Compound, Case, Theory, Remark, Reaction energy from the separated reactants to the adsorbed products [eV], Reaction energy from the separated reactants to the separated products [eV], by-product desorption energy [eV]
"amorphous Si3N4, surface groups: 4.3 NH2/nm² + 4.3 NH/nm²", "reaction N-H* + SiH3Cl → N-SiH2Cl* + H2, 1.16 nm² cell", r2SCAN+rVV10, not checked against measurements; its edge-sharing tetrahedra may be unusually reactive; one patch of a glass that a learned potential made; other bonds change too; the slab has a lower form, -1.16, -1.07, 0.09